First-principles data

* gas-phase dissociation Sn(NMe2)2 → Sn(NMe2) + NMe2: r2SCAN-D4//ωB97X-D3(BJ) (remark: not checked against measurements) energy required to break the bond at T = 0 K 2.34 eV
* gas-phase dissociation SnHEt → SnEt + H: ωB97M-V//ωB97X-D3(BJ) (remark: not checked against measurements) energy required to break the bond at T = 0 K 2.61 eV
* gas-phase dissociation MeCHO → HCO + CH3, parent molecule: acetaldehyde: B2GP-PLYP-D3(BJ)//ωB97X-D3(BJ) (remark: not checked against measurements) energy required to break the bond at T = 0 K 3.47 eV
* gas-phase SiF(OH)₂ fragmenting into Si(OH)₂ and atomic fluorine: r2SCAN-D4//ωB97X-D3(BJ) (remark: not checked against measurements) energy required to break the bond at T = 0 K 4.82 eV
* gas-phase PdOCl fragmenting into PdCl and atomic oxygen: CCSD(T)//ωB97X-D3(BJ) (remark: not checked against measurements) energy required to break the bond at T = 0 K 2.57 eV
* the gas-phase dissociation Ni(CO)3(SMe2) → Ni(CO)3 + Me2S: PBE0-D3(BJ)//ωB97X-D3(BJ) (remark: not checked against measurements) energy required to break the bond at T = 0 K 0.85 eV
* gas-phase TeO₂F fragmenting into TeOF and atomic oxygen: PBE0-D3(BJ)//ωB97X-D3(BJ) (remark: not checked against measurements) energy required to break the bond at T = 0 K 2.47 eV
* W(CO)(NH₃)(g) dissociating to W(CO)(g) and NH₃(g): PBE0-D3(BJ)//ωB97X-D3(BJ) (remark: not checked against measurements; a ground state's spin is unsure) energy required to break the bond at T = 0 K 1.21 eV
* gas-phase dissociation n-C3F7OCH3 → C2F5 + CH3OCF2, parent molecule: heptafluoropropyl methyl ether: r2SCAN-D4//ωB97X-D3(BJ) (remark: not checked against measurements) energy required to break the bond at T = 0 K 3.57 eV
* gas-phase dissociation Si(O)MeF → SiMeF + O: r2SCAN-D4//ωB97X-D3(BJ) (remark: not checked against measurements) energy required to break the bond at T = 0 K 6.39 eV
* gas-phase dissociation GeMe3(NMe2) → GeMe3 + NMe2: PBE0-D3(BJ)//ωB97X-D3(BJ) (remark: not checked against measurements) energy required to break the bond at T = 0 K 3.08 eV
* the gas-phase dissociation AlCl(SH) → Al(SH) + Cl: r2SCAN-D4//ωB97X-D3(BJ) (remark: not checked against measurements) energy required to break the bond at T = 0 K 3.64 eV